HSE06 gives a substitutional Mn dopant (Mn$_\text{Si}$) in c-Si (q = +1, spin state 2S = 2) (remark: from a small supercell, whose images affect the defect strongly) a smallest eigenvalue of the on-site force-constant matrix of Mn of 7.3 eV/Å², an on-site IFC of Mn (intermediate axis) of 7.5 eV/Å² and a Mn self-force constant along the stiffest principal axis of 7.5 eV/Å².